## diamond-cubic Ge [Fd-3m], interstitial W
r2SCAN with HSE06 band edges results
donor level (1+/0) above Ev: 0.36 eV
donor level (1+/0) below Ec: 0.40 eV

## ordered In₁.₅Ga₀.₅O₃ [Ia3̄], self-trapped hole (STH)
DFT (r2SCAN) results
energy gain of the trapped state over the delocalized state: 0.35 eV
height of the level above the top of the valence band: 1.05 eV
lattice distortion energy: 0.70 eV

## zinc-blende CdTe [F-43m], P on Te's site next to interstitial H
hybrid DFT (HSE06) results
remark: shallow levels aren't counted
charge state with the lowest formation energy at every EF in the gap: 0 e

## SrTiO3 [P4mm], Li on Sr's site
r2SCAN with HSE06 band edges results
remark: By its imaginary polar vibration the perfect crystal would distort at 0 K, and these numbers are for the undistorted form
transition level (1+/1-) above Ev: 0.41 eV
transition level (1+/1-) below Ec: 2.95 eV